rev-vdW-DF2 gives an ordered monolayer of the carboxylic acid C13H23F3O2 (R-COOH → RCOO* + ½ H2, R = 12,12,12-trifluorododecyl) on clean Ir(111) single-crystal surface (2-molecule cell, 4.49 molecules/nm²) (remark: this kind of calculation missed its lab check; such tilts were far too large) an average tail tilt angle from the surface normal of 38.5 °. DFT-PBEsol predicts that the band of the twist of NH2 bonded to Hf and Si (mixed with the rock of NH2 bonded to Hf and Si; one mode per cell) at the reacting site before the step N-Hf(NH2)(NEtMe)2* + NH3 → N-Hf(NH2)2(NEtMe)* + HNEtMe (earlier: Hf(NEtMe)4 binds at N-H and loses NEtMe as HNEtMe, then NH3 replaces the grafted group's NEtMe with NH2, releasing HNEtMe) on β-Si₃N₄(0001) surface terminated with 6.0 NH₂ and 6.0 NH per nm² (1.5 nm² supercell) (remark: not checked against measurements; rough, from few k-points) has an IR band intensity per simulation cell (sum over both field directions parallel to the surface) of 220 km/mol. HSE06 ΔSCF on r2SCAN geometries gives an O atom (neighbours Ga at 1.85 Å (which has 4 O), Ga at 1.91 Å (5 O), Ga at 1.96 Å (5 O); 2.31 Å from the defect) at an O vacancy (charge +2; the missing O was bonded to 4 Ga; nearest metals Ga at 2.1 Å, Ga at 2.2 Å, Ga at 2.3 Å, Ga at 2.5 Å and Ga at 3.4 Å) in amorphous Ga2O3 (remark: not checked against measurements; a learned potential made the glass; without the cell's charged background, about 0.2 eV higher per unit of positive charge) a ΔBE(O 1s) relative to the O mean in the defect-free film of 0.71 eV. DFT-r2SCAN gives an O atom (bonded to 3 In and 1 Zn at 2.09 to 2.20 Å) in amorphous oxide of In and Zn in the atomic ratio 2:1 (quenched, defect-free, sample ID 3) (remark: such values missed their lab check; a learned potential made the glass) a C_Q (e²qQ/h) of ¹⁷O of 3.36 MHz and a η_Q of 0.40. r2SCAN+rVV10 gives initially bare Ag(100), after adsorbing 9.0 O per nm² (1.33 nm² cell) (remark: a rebuilt layer, which a real surface needn't reach; from a provisional projection) a bond-averaged O–Ag ICOHP for added O with 5-fold Ag coordination and at least one bonded Ag more than 0.6 Å above it of -1.38 eV and a mean oxygen–silver bond order from ICOBI for added oxygen that is 5-fold coordinated by silver and sits over 0.6 Å below at least one of those atoms of 0.21. r2SCAN+rVV10 gives wz-AlN:Ca,Sn with 12.5% Ca and 12.5% Sn as percentages of all cation sites (fully relaxed, one Al₃₆Ca₆Sn₆N₄₈ SQS, uniform switching through the layered hexagonal (P6_3/mmc) structure) a volume per cation site (TS) of 22.12 Å³, an axial ratio c/a at the transition state of 1.283 and a calculated E_g (at the transition state) of 1.62 eV. B3LYP-D4/C-PCM gives In(NH₂)₂(NH₃)–NHIn(NH₂)₂(NH₃) + H₃O⁺(aq) (In–N acid hydrolysis, InN cluster model) (3 extra explicit H2O, [etchant] = 1 M, hydrolysis pathway) (remark: this method missed its lab check; the metal has fewer neighbors than in many solids, so may react far more easily than its film; the metal may hold too few waters; ωB97M-V's barriers on metals are below measured ones; forms with a further bridge, which can be much lower, were left out) a G(top) − G(bottom) at 25 °C for the two points that set the ωB97M-V barrier of 76.2 kJ/mol. r2SCAN ΔSCF on r2SCAN+rVV10 geometries predicts that an F atom (bonded to C; one of 6 alike) of intact adsorbed hexafluoroacetylacetone (enol) on amorphous Si2N2O with 1.7 NH2, 3.4 OH and 3.4 NH per nm² (coverage 0.85 per nm²) (remark: not checked against measurements; one small patch, and a learned potential made the glass; the surface is metastable, as it has a lower form; at best metastable, as a reacted form is lower) has a F 1s chemical shift relative to F bonded to C in gas-phase Hhfac, mean over 6 alike atoms of -1.27 eV, an initial-state part of the F 1s shift (relative to F bonded to C in gaseous Hhfac, a mean over 6 such atoms) of -0.56 eV and a final-state (screening) part of the F 1s shift (relative to F bonded to C in gaseous Hhfac, a mean over 6 such atoms) of -0.71 eV. DFT-HSE06 predicts that Sn replacing Nb in B-Nb₂O₅ (each chemical potential set to the energy per atom of the pure element) (remark: a hybrid suits this metal reservoir poorly; not checked against measurements) has a formation energy in the +1 charge state with the Fermi level at the valence band maximum of 4.95 eV. HSE06-D3(BJ) on r2SCAN+rVV10 geometries predicts that AcBbA BcCaB-stacked bilayer In₂S₃ (α-In₂Se₃ structure) with the tetrahedral sides facing each other (biaxial strain of -4%, stacking sequence read from the bottom up, capital letters denote anions) (remark: not checked against measurements; a layer's own planes slip at some shifts, so it may keep its form only by symmetry) has an electrostatic potential of the top vacuum region relative to the bottom one of 3.4 mV. PBEsol ΔSCF on r2SCAN+rVV10 geometries gives a C atom (bonded to 3 H and C; one of 2 alike) of intact adsorbed acetylacetone (enol) on bare Si(111), with adatoms and rest atoms (2×2) (coverage 0.65 per nm²) (remark: not checked against measurements; the real surface's full reconstruction is left out; at best metastable, as a reacted form is lower) a C 1s binding energy shift referenced to gas-phase 2,4-pentanedione (C bonded to 3 H and C), mean over 2 such atoms of -1.73 eV. DFT-r2SCAN predicts that an O atom (bonded to 2 In and 2 Zn; 2.63 Å from the defect) at an O vacancy holding two H (charge +2; as one H on metal and a hydroxyl; the missing O was bonded to 3 In and 1 Zn; nearest metals In at 2.1 Å, In at 2.1 Å, Zn at 2.5 Å, In at 2.6 Å and Zn at 3.2 Å) in amorphous indium gallium zinc oxide with an atomic ratio of In:Ga:Zn = 2:1:3 (remark: such values missed their lab check; a learned potential made the glass) has a C_Q (e²qQ/h) of ¹⁷O of -2.56 MHz and a η_Q of 0.84. PBEsol with a finer k-mesh on r2SCAN+rVV10 geometries predicts that a shorted capacitor of polar (Pca21) Hf0.5Zr0.5O2 (001) between Ni(110) electrodes (8 cation planes thick, ordered alloy, fcc Ni strained to fit the film, abrupt single-domain model, polarization counted from cubic fluorite) (remark: the same calculation in HSE06 missed its lab check) has an n-type Schottky barrier with polarisation pointing towards the interface of 2.41 eV and a Φ_p (P pointing toward the interface) of 1.64 eV. LAK ΔSCF on r2SCAN geometries predicts that the O atom (of those within 4 Å) whose 1s level changes most at an O vacancy holding one H (charge -1; with two electrons trapped on metals) in amorphous oxide of In and Ga in the atomic ratio 1:1 (remark: not checked against measurements; a learned potential made the glass; without the cell's charged background, about 0.2 eV higher per unit of positive charge; some sites may ionize in a larger cell; some sites aren't minima in HSE06; some sites include a lasting rearrangement of the glass; most sites are probably less stable than at charge +1) has an O 1s core-level binding energy shift relative to the O average in the defect-free film, averaged over the 8 sites bonded to 1 In and 2 Ga of -0.38 eV. rev-vdW-DF2 predicts that HCHO on CH₂CHCHCH₂/Ru(0001) at a precoverage of 2.0 CH₂CHCHCH₂/nm² (1.02 nm² surface supercell) has a net atoms-in-molecules (AIM) charge of the adsorbate of -0.66 e, a ΔWF on adsorption of 0.06 eV and a highest-frequency harmonic mode of the adsorbate of 2871 cm^-1. HISS gives Pt on Si's site near the interface of pseudomorphic Si0.75Ge0.25 on Si(001) (1.9 Å into the Si from interface 1, Si coordination 4) (remark: one site in one model) an E(+1/0) − E_V, with E_V of Si₀.₇₅Ge₀.₂₅ of 0.12 eV and an E(0/-1) − E_V, with E_V of Si₀.₇₅Ge₀.₂₅ of 0.76 eV.